First-principles data

1. Pd2Sn4Sb (space group R-3m), neutral Sn vacancy (4-fold site), 28-atom cell: OFR2 near-Fermi-level density of states (DOS, window half-width ≈ 0.4 eV) 0.457 states/eV per atom